ordered In0.5Ga0.5As0.25Sb0.5P0.25 (space group Pm, monoclinic) | MS2 | E_mix (ref. In2Ga2AsSb3 and In2Ga2AsP3, both Pm): 36.94 meV per atom